## Ga5Al2P3Sb4 in R3m, at 3 GPa
HSE06 results
computed smallest direct gap: 0.226 eV

## B3 BeSe, -1.2% biaxial strain in the (111) plane
HLE17 results
computed smallest direct gap: 5.301 eV
experiment: unstrained BeSe (zincblende, F-43m): smallest direct gap 5.5 eV (direct gap at zone centre)